| Crystal | Space group | System | Method | Cell volume per atom [Å3/atom] |
|---|---|---|---|---|
| InB3As2Sb2 | C2 | - | HSE | 18.9 |
| HfZr3B4 | Cm | - | SG4 | 13.1 |
| GaAl4AsSb4 | R3m | - | GGA-PBEsol | 27.9 |
| HfTiMnPt | P4mm | - | GGA-PBEsol | 15.2 |
| CsKSb2STe2Se | P1 | - | r²SCAN | 40.3 |
| CdAgGaSe2S | P1 | - | GGA-PBEsol | 24.4 |
| Cu3Si2 | R-3m | - | PET-OMAD-S (machine-learned potential) | 12.2 |
| TaV3O10 | P1 | - | r²SCAN | 10.8 |
| Na3LiO2 | P-4m2 | - | GGA-PBEsol | 12.7 |
| In3Al2AsSb4 | R3m | at 1.5 GPa | r²SCAN | 30.6 |
| SrCaPt3Zn | R3m | -1.5% uniaxial strain along [1-100] | BEEF-vdW | 19.9 |
| Y3SbS2 | Immm | - | HSE | 23.8 |
| SrCaO2 | I41/amd | - | rigid-ion Morse (force field) | 15.3 |
| CdZnSi2As4 | I-4 | +2% biaxial strain in the (100) plane | PBEsol+D3 | 22.8 |
| AgIn4AlTe8 | P-42m | - | r²SCAN | 35.3 |
| KNa4Br5 | R-3m | - | GGA-PBEsol | 27.7 |